Cd$_7$S$_2$Se$_2$Te$_3$ (R3m, #160)
functional: r²SCAN0
computed E$_g$ (direct): 1.780 eV

LaMn2 (Fd-3m), on the lattice of LaAl2
functional: GGA-PBEsol
bulk modulus B$_0$: 27 GPa

Hf2MoSnTe6S2 (P2/m)
functional: LDA
net spin moment: 0.12 μB per atom

ordered PbS$_{0.25}$Se$_{0.5}$Te$_{0.25}$ (R3m, #160), 10% unlike-species pairs, R3m ordering
functional: GFN1-xTB (tight binding)
E − E(R3m order, 20% unlike pairs): 3.772 meV/atom

Rb2K2HgP2 (R-3m)
functional: GGA-PBEsol
remark: doubtful
ε$_∞$ (isotropic average): 5.070
direction-averaged n(0): 2.252

CsFeO$_6$I (P312, #149), external pressure of 5 GPa
functional: rMGGAC
absorption edge at α = 10 μm⁻¹: 2.794 eV
spectral reflectance at 589 nm: 14.17 %
refractive index n (λ = 589 nm): 2.207
absorption index k at 589 nm: 0.000
refractive index n (λ = 193 nm): 1.435
absorption index k at 193 nm: 0.790

ordered Mg$_{0.6}$Hg$_{0.4}$S$_{0.2}$Te$_{0.8}$ (R3m, #160), under uniaxial strain of +2% in the [1-100] direction
functional: GGA-PBEsol
strain energy: 1.518 meV/atom
axial stress under uniaxial loading (tensile positive): 0.789 GPa

ZrPtSn$_2$S$_8$ (C2/m, #12)
functional: HSE06
computed VBM–CBM gap: 1.59 eV

Mg$_2$ScAs$_2$ (P-3m1, #164), biaxial ε$_∥$ = -2%, (10-10) plane
functional: rVV10
D(E) averaged from about 0.2 eV below to about 0.2 eV above E$_F$: 0.487 states/eV per atom
strain energy: 5.465 meV/atom
mean in-plane stress σ$_∥$ (positive = tensile): -2.096 GPa

TiPtNi$_2$Ge$_2$ (P4mm, #99)
functional: PET-OMat-S (machine-learned potential)
bulk modulus B$_0$: 162 GPa

Rh$_4$NiCu$_5$ (P3m1, #156), biaxial ε$_∥$ = +1%, (0001) plane
functional: GGA-PBEsol
remark: doubtful
net spin moment: 0.10 μB per atom

ordered Ga$_{0.5}$In$_{0.5}$P$_{0.5}$As$_{0.5}$ (I-4m2, #119)
functional: GGA-PBEsol
V/N: 24.0 Å3/atom

PdPbS (Pca2$_1$, #29)
functional: PET-OMat-S (machine-learned potential)
V/N: 21.3 Å3/atom

In7PAs4Sb2 (R3m), +1.5% biaxial strain in the (10-10) plane
functional: GGA-PBEsol
strain energy: 3.589 meV/atom
mean in-plane stress σ$_∥$ (positive = tensile): 1.337 GPa

BaBi$_2$O$_4$ (R-3m, #166)
functional: rev-vdW-DF2
bulk modulus B$_0$: 57 GPa

Sr2SnTe3 (P-3m1)
functional: HSE06
bulk modulus B$_0$: 37 GPa

Nb$_6$MnAl (Pm-3, #200)
functional: PET-OMat-S (machine-learned potential)
formation energy: -0.08 eV atom⁻¹

HfSeTe (I212121)
functional: TPSS
computed VBM–CBM gap: 1.44 eV

ordered Mg$_{0.8}$Hg$_{0.2}$S$_{0.8}$Te$_{0.2}$ (Cm, #8)
functional: r²SCAN
computed E$_g$ (direct): 1.579 eV

TaAg2Al2Ge (I4/mmm), on the lattice of TaNi2Al2Ge
functional: HSE06
computed VBM–CBM gap: 0.00 eV

KAgCl$_3$ (R-3c, #167), initially R-3c
functional: r²SCAN
remark: doubtful: two programs disagree under PBEsol
spectral reflectance at 589 nm: 23.24 %

Sr$_2$PbTiO$_6$ (P4mm, #99)
functional: r²SCAN
remark: doubtful: it includes the strain energy of another functional's geometry
formation energy: -2.60 eV atom⁻¹

PbWF$_6$ (I4/m, #87)
functional: GGA-PBEsol
formation energy: -2.24 eV atom⁻¹

Ga2Te5 (I4/m), +2% uniaxial strain along [100]
functional: r²SCAN
strain energy: 1.312 meV/atom
axial stress under uniaxial loading (tensile positive): 0.715 GPa